DFT results

We ran PBEsol on r2SCAN+rVV10 geometries on a slab model of the antipolar orthorhombic Pbca ZrO<sub>2</sub> (001) surface (free-standing, 6 cation layers) (indexed on a 10.1 × 5.3 × 5.1 Å cell, at -3% biaxial strain, bare) (remark: not checked against measurements) and found that its E<sub>surf</sub> (mean of both faces, relative to the equally strained crystal) is 1.68 J/m², its excess energy over the strain-free bulk monoclinic polymorph (P21/c) is 551.4 meV per cation, its energy of the bulk counterpart under the same strain above the strain-free bulk P21/c phase is 116.4 meV per cation and its unsigned vacuum potential jump ΔV<sub>vac</sub> between opposite faces is 0.00 eV. When a vacuum-separated HfO<sub>2</sub> (101) slab containing 8 cation planes and constructed from the non-centrosymmetric orthorhombic structure (space group Pca2_1) (polar axis c, with 1 × (Cl⁻ added on the positive face and H⁺ added on the negative face) per 36 Å² cell) is calculated with LDA on r2SCAN+rVV10 geometries (remark: not checked against measurements), the E<sub>surf</sub> (mean of both faces, relative to the crystal and free HCl at 0 K) is 1.34 J/m², the ΔE vs. bulk m-phase (P21/c) and free HCl at 0 K is 429.5 meV per cation, the parent-crystal ΔE vs. bulk monoclinic (P21/c) is 48.6 meV per cation and the E<sub>ads</sub> per charge pair put on the faces of the bare film by taking up HCl (negative if favourable) is -3.928 eV. We ran r2SCAN+rVV10 on a free-standing (210) film of 12 cation layers cut from antipolar orthorhombic (Pbca) Hf0.5Zr0.5O2 (indexed on a 10.0 × 5.2 × 5.1 Å cell, Hf and Zr in alternate planes, bare) (remark: not checked against measurements) and found that its E<sub>surf</sub> (mean of both faces) is 1.97 J/m², its relative energy ΔE referenced to monoclinic P21/c bulk is 397.5 meV per cation, its parent-crystal ΔE vs. bulk monoclinic (P21/c) is 22.0 meV per cation and its unsigned vacuum potential jump ΔV<sub>vac</sub> between opposite faces is 0.19 eV.